Rb3KMn2Cl8 (P-3m1, No. 164) was studied in r2SCAN+U+rVV10 shifted to the HSE06 gap, where its refractive index at long wavelengths equals 1.59, its electronic permittivity equals 2.53, its refractive index at 589 nm equals 1.61, its birefringence at long wavelengths equals 0.037, its birefringence at 589 nm equals 0.039 and its Abbe number equals 44. C14H15ClN2O2S (P-1, No. 2) was studied in r2SCAN+rVV10, where its calculated least direct gap equals 3.08 eV. Bi(NO3)(SeO3) (C2/c) was studied in r2SCAN+rVV10, where its electron mass (at 8° from the normal to the bc plane) equals 3.0 m_e, its electron mass (along b) equals 3.5 m_e and its electron mass (at 8° from c) equals 13 m_e. Within r²SCAN, ZnGa8Al2 (P4/mmm) is found to have an electrons per atom (filled shells, Zn 3d) of 9.9, a band centre from the Fermi level (filled shells, Zn 3d) of -8.10 eV, an electrons per atom (filled shells, Ga 4s) of 1.2, a band centre from the Fermi level (filled shells, Ga 4s) of -5.50 eV, an electrons per atom (filled shells, Ga 4p) of 2.0 and a band centre from the Fermi level (filled shells, Ga 4p) of -4.27 eV.